First-principles data

r2SCAN meta-GGA gives Au2Pd4La in I4/mmm, tetragonal a reflectivity for light of wavelength 450 nm of 49 %, a reflectivity for light of wavelength 550 nm of 52 %, a reflectivity for light of wavelength 633 nm of 55 % and a reflectivity for light of wavelength 650 nm of 55 %.
r2SCAN meta-GGA gives Gd2FeCoSi2 in P-4m2 a reflectivity for light of wavelength 450 nm of 37 %, a reflectivity for light of wavelength 550 nm of 40 %, a reflectivity for light of wavelength 633 nm of 47 % and a reflectivity for light of wavelength 650 nm of 48 %.
r2SCAN meta-GGA predicts that AlCuNiCa in R3m, rhombohedral has a reflectivity for light of wavelength 450 nm of 52 %, a reflectivity for light of wavelength 550 nm of 54 %, a reflectivity for light of wavelength 633 nm of 56 % and a reflectivity for light of wavelength 650 nm of 57 %.
r2SCAN meta-GGA gives Pd3Mo2 in I4/mmm, tetragonal a reflectivity for light of wavelength 450 nm of 58 %, a reflectivity for light of wavelength 550 nm of 64 %, a reflectivity for light of wavelength 633 nm of 67 % and a reflectivity for light of wavelength 650 nm of 68 %.
r2SCAN meta-GGA predicts that AuPt3Sr4 in Pmm2, orthorhombic has a reflectivity for light of wavelength 450 nm of 45 %, a reflectivity for light of wavelength 550 nm of 42 %, a reflectivity for light of wavelength 633 nm of 42 % and a reflectivity for light of wavelength 650 nm of 42 %.
r2SCAN meta-GGA predicts that In2Pd4SrBa in P-6m2, hexagonal has a reflectivity for light of wavelength 450 nm of 41 %, a reflectivity for light of wavelength 550 nm of 50 %, a reflectivity for light of wavelength 633 nm of 54 % and a reflectivity for light of wavelength 650 nm of 54 %.
r2SCAN meta-GGA gives AlAg2 in Pnma, orthorhombic a reflectivity for light of wavelength 450 nm of 65 %, a reflectivity for light of wavelength 550 nm of 66 %, a reflectivity for light of wavelength 633 nm of 70 % and a reflectivity for light of wavelength 650 nm of 71 %.
r2SCAN meta-GGA predicts that Zn3Mg9Y in C2/m, monoclinic has a reflectivity for light of wavelength 450 nm of 76 %, a reflectivity for light of wavelength 550 nm of 77 %, a reflectivity for light of wavelength 633 nm of 77 % and a reflectivity for light of wavelength 650 nm of 77 %.
r2SCAN meta-GGA predicts that Au3Mg in P63/mmc, hexagonal has a reflectivity for light of wavelength 450 nm of 55 %, a reflectivity for light of wavelength 550 nm of 80 %, a reflectivity for light of wavelength 633 nm of 86 % and a reflectivity for light of wavelength 650 nm of 87 %.
r2SCAN meta-GGA predicts that Sc3CS2 in C2/m has a reflectivity for light of wavelength 450 nm of 32 %, a reflectivity for light of wavelength 550 nm of 30 %, a reflectivity for light of wavelength 633 nm of 20 % and a reflectivity for light of wavelength 650 nm of 19 %.
r²SCAN+rVV10 predicts that BiY6P2Te3 in C2/m, monoclinic has a reflectivity for light of wavelength 450 nm of 31 %, a reflectivity for light of wavelength 550 nm of 28 %, a reflectivity for light of wavelength 633 nm of 30 % and a reflectivity for light of wavelength 650 nm of 29 %.
r2SCAN meta-GGA gives Y6PSe5 in C2/m, monoclinic a reflectivity for light of wavelength 450 nm of 10 %, a reflectivity for light of wavelength 550 nm of 34 %, a reflectivity for light of wavelength 633 nm of 59 % and a reflectivity for light of wavelength 650 nm of 62 %.
r2SCAN meta-GGA gives Sn2NiMg2 in C2/m, monoclinic a reflectivity for light of wavelength 450 nm of 56 %, a reflectivity for light of wavelength 550 nm of 55 %, a reflectivity for light of wavelength 633 nm of 53 % and a reflectivity for light of wavelength 650 nm of 53 %.
r2SCAN meta-GGA predicts that Zn2YbAs2 in P-3m1, trigonal has a reflectivity for light of wavelength 450 nm of 42 %, a reflectivity for light of wavelength 550 nm of 35 %, a reflectivity for light of wavelength 633 nm of 32 % and a reflectivity for light of wavelength 650 nm of 32 %.
r2SCAN meta-GGA predicts that Cu5Mg in R32, rhombohedral has a reflectivity for light of wavelength 450 nm of 63 %, a reflectivity for light of wavelength 550 nm of 69 %, a reflectivity for light of wavelength 633 nm of 79 % and a reflectivity for light of wavelength 650 nm of 81 %.
r2SCAN meta-GGA predicts that Ni3Hf2Sc in P4/mmm, tetragonal has a reflectivity for light of wavelength 450 nm of 41 %, a reflectivity for light of wavelength 550 nm of 41 %, a reflectivity for light of wavelength 633 nm of 37 % and a reflectivity for light of wavelength 650 nm of 38 %.
r2SCAN meta-GGA gives Pt7ScCa2As3 in I-4m2, tetragonal a reflectivity for light of wavelength 450 nm of 47 %, a reflectivity for light of wavelength 550 nm of 55 %, a reflectivity for light of wavelength 633 nm of 58 % and a reflectivity for light of wavelength 650 nm of 59 %.
r2SCAN meta-GGA gives Ir2RuTi in P4/mmm, tetragonal a reflectivity for light of wavelength 450 nm of 68 %, a reflectivity for light of wavelength 550 nm of 61 %, a reflectivity for light of wavelength 633 nm of 57 % and a reflectivity for light of wavelength 650 nm of 57 %.
r2SCAN meta-GGA gives ZnRhSrGe2 in I-4m2, tetragonal a reflectivity for light of wavelength 450 nm of 47 %, a reflectivity for light of wavelength 550 nm of 39 %, a reflectivity for light of wavelength 633 nm of 32 % and a reflectivity for light of wavelength 650 nm of 31 %.
r2SCAN meta-GGA gives Ga3Zn3Nb in R-3m, rhombohedral a reflectivity for light of wavelength 450 nm of 46 %, a reflectivity for light of wavelength 550 nm of 44 %, a reflectivity for light of wavelength 633 nm of 37 % and a reflectivity for light of wavelength 650 nm of 37 %.
r2SCAN meta-GGA predicts that Zn5Rh2Ba5 in C2/m, monoclinic has a reflectivity for light of wavelength 450 nm of 50 %, a reflectivity for light of wavelength 550 nm of 51 %, a reflectivity for light of wavelength 633 nm of 54 % and a reflectivity for light of wavelength 650 nm of 54 %.
r2SCAN meta-GGA gives RhRuSrSb2 in I-4m2, tetragonal a reflectivity for light of wavelength 450 nm of 36 %, a reflectivity for light of wavelength 550 nm of 49 %, a reflectivity for light of wavelength 633 nm of 51 % and a reflectivity for light of wavelength 650 nm of 52 %.
r2SCAN meta-GGA predicts that CoMn2Mo in Fm-3m, cubic has a reflectivity for light of wavelength 450 nm of 58 %, a reflectivity for light of wavelength 550 nm of 55 %, a reflectivity for light of wavelength 633 nm of 60 % and a reflectivity for light of wavelength 650 nm of 61 %.
r2SCAN meta-GGA predicts that Nb3Ge2 in P4/mbm, tetragonal has a reflectivity for light of wavelength 450 nm of 47 %, a reflectivity for light of wavelength 550 nm of 50 %, a reflectivity for light of wavelength 633 nm of 56 % and a reflectivity for light of wavelength 650 nm of 56 %.